First-principles data

| Crystal | Space group | Theory | Occupation n_5d per La atom | La 5d-band center vs. E_F (occupied states) [eV] | Occupation n_4f per La atom | La 4f-band center vs. E_F (occupied states) [eV] | Occupation n_5d per Au atom | Au 5d-band center vs. E_F (occupied states) [eV] |
|---|---|---|---|---|---|---|---|---|
| LaAu5 | F-43m | r²SCAN | 2.3 | -3.36 | 0.2 | -2.86 | 9.7 | -4.67 |